Within CCSD(T)//ωB97X-D3(BJ), the gas-phase dissociative electron attachment e⁻ + Sn(vinyl)2 → Sn(vinyl)⁻ + C2H3 (remark: not checked against measurements) is found to have a thermochemical threshold Eth(0 K) of 1.73 eV.
electron ionization of gaseous TaF5(AsH3) with neutral loss of TaF5 to leave AsH3⁺ and 2 free electrons was studied in B2GP-PLYP-D3(BJ)//ωB97X-D3(BJ) (remark: not checked against measurements), where its thermochemical threshold Eth(0 K) equals 10.23 eV.